Computed values

When a C atom (bonded to H and 2 C; one of 4 alike) of intact adsorbed ScCp3 on hydroxylated α-cristobalite SiO$_2$(101) (single silanols, 4.9 OH/nm²) (adsorbed at a surface density of 0.61 × 10¹⁴ per cm²) is calculated with r2SCAN on r2SCAN+rVV10 geometries (remark: partly dissociated, with a bond stretched by over 18%), the ground-state QTAIM charge of C is -0.04 e, the C Bader charge (core-hole state, incl. hole charge) is -1.26 e, the adsorbate Bader electron gain in the core-hole state (overstates charge transfer) is 0.08 and the spread of the C 1s initial-state shifts across like atoms (highest minus lowest) is 0.14 eV.